- barium lead fluoride BaPbF4 (P4/mmm, #123): SG4 min. optical phonon freq. at Γ (imag. as negative) 46.49 cm-1, orientationally averaged electronic relative permittivity ε_r,∞ 2.840, directionally averaged long-wavelength refractive index 1.685, optical birefringence (extraordinary minus ordinary) -0.022
- intermetallic TiZr3Ga2 (Fmm2, #42): PBEsol+DMFT calculated electronic band gap 0.00 eV
- Rb2ZrBr6 (Fm-3m): PET-MAD-S 1.6 (machine-learned potential) atomic volume 34.4 Å3/atom
- zinc-blende InP (F-43m), -2.25% biaxial strain in the (110) plane: r2SCAN theoretical density 4.842 g cm⁻³, mean distance to the closest neighbouring atom 2.523 Å, smallest first-neighbour distance of phosphorus 2.523 Å, distance from phosphorus to the furthest atom in its first coordination sphere 2.544 Å, (110) out-of-plane strain 1.664 %; vs observed: unstrained InP (zincblende, F-43m): density = 4.78 g/cm³